DFT results

Within GGA-PBEsol, Al$_{3}$LaPt$_{2}$ (P6/mmm) is found to have an energy of formation of -0.97 eV/atom.

Within GGA-PBEsol, BiCdGaTe (R3m) is found to have an energy of formation of -0.14 eV/atom.